DFT results

hydroxylated monoclinic ZrO2(-111), with 4.5 bridging OH per nm², reaction O-H* + Ru(EtCp)2 → O-Ru(EtCp)* + EtCpH (Ru(EtCp)2 = bis(ethylcyclopentadienyl)ruthenium) at a full inhibitor layer of acetylacetone (enol) (bound by Hacac + OH* → C5H7O2* + H2O; 3.0 per nm²), 1.33 nm² cell / rev-vdW-DF2//r2SCAN+rVV10 (remark: not checked against measurements; from a constrained structure, not a true saddle) / saddle-point energy relative to the isolated reactants 4.95 eV / activation barrier from the adsorbed state 5.56 eV / ΔETS, inhibited minus uninhibited surface, each at its best site 4.06 eV
gas-phase dissociative electron attachment e⁻ + Mo(SiMe3)F5 → MoF5 + SiMe3⁻ / B2GP-PLYP-D3(BJ)//ωB97X-D3(BJ) (remark: not checked against measurements; the neutral has a lower form) / thermodynamic energy threshold E_thr at 0 K 0.77 eV
gaseous Mo(OH)2⁻, anion of: dihydroxomolybdenum / ωB97M-V//ωB97X-D3(BJ) / 2S+1 (ground state) 4
*SiH3I → *SiH3 + *I on the Co/Si-terminated CoSi(100) facet / RPBE//rev-vdW-DF2 (remark: it probably has a faster way to split) / forward activation barrier from the adsorbed reactant 0.28 eV / transition-state energy referenced to the vapour-phase reactant -0.85 eV
Mo(110) (clean surface), reaction Hf(NMe2)4 → Hf(NMe2)3* + NMe2* (Hf(NMe2)4 = tetrakis(dimethylamido)hafnium) at a full inhibitor layer of butylphosphonic acid (bound by BuPO3H2 → PC4H10O3* + ½ H2; 5.9 per nm²), less one molecule per cell,, 1.54 nm² cell / rev-vdW-DF2//r2SCAN+rVV10 (remark: not checked against measurements; a structure isn't fully relaxed; a surface atom is drawn up, over an unknown barrier; from a constrained structure, not a true saddle; the inhibitors move aside, over an unknown barrier; the reference layer relaxed to a lower form) / saddle-point energy relative to the isolated reactants 9.18 eV / activation barrier from the adsorbed state 9.68 eV / ΔETS, inhibited minus uninhibited surface, each at its best site 11.93 eV
bare W(110) slab, Cl atom (in Cl3Mo; bonded to Mo, and to W of the surface) of the adsorbed product of the step MoCl4* → MoCl3* + Cl* (earlier: MoCl5 dissociates at its bond to Cl), coverage 0.88 per nm² / r2SCAN ΔSCF on r2SCAN+rVV10 geometries (remark: its lab check passed, but had no case like this; the product may have lower forms) / Cl 2p3/2 core-level binding energy (CLBE, Fermi-level reference, aligned to one measured peak) 198.87 eV
a-InGaZnO4, Ga atom (bonded to 5 O at 1.88 to 1.96 Å), defect-free, quenched sample 1 / HSE06 on r2SCAN geometries (remark: such values missed their lab check; a learned potential made the glass) / C_Q (e²qQ/h) of ⁷¹Ga 20.2 MHz
orthorhombic Pca2₁ HfO2, (111) film at +2% biaxial strain / HSE06 on r2SCAN+rVV10 geometries (remark: not checked against measurements) / theoretical bandgap energy 6.08 eV
the gas-phase reaction GaCl2(OMe) → GaCl(OMe) + Cl / CCSD(T)//PBE0-D3(BJ) (remark: not checked against measurements) / BDE at 298 K 412.6 kJ/mol
single Hf atom on bicrystalline freestanding monolayer h-BN, 21.8° tilt boundary, 5-7 ring structure with B-B bonds / rev-vdW-DF2 on r2SCAN+rVV10 geometries (remark: not checked against measurements; an electronic state is unsure) / through-sheet diffusion barrier from the deepest site 2.81 eV
isolated neutral V–Sb diatomic system, lowest electronic state found, head-on collision, by centre-of-mass energy / scalar-relativistic PBE0 (remark: not checked against measurements) / classical turning point at 1 eV 1.962 Å / classical turning point at 3 eV 1.861 Å / classical turning point at 10 eV 1.655 Å / classical turning point at 30 eV 1.411 Å / classical turning point at 100 eV 1.126 Å / classical turning point at 300 eV 0.854 Å
gas-phase electron-impact dissociative ionization e + RuCl4 → RuCl3⁺ + Cl + 2e / B2GP-PLYP-D3(BJ)//ωB97X-D3(BJ) (remark: not checked against measurements; a ground state's spin is unsure) / thermodynamic energy threshold E_thr at 0 K 11.91 eV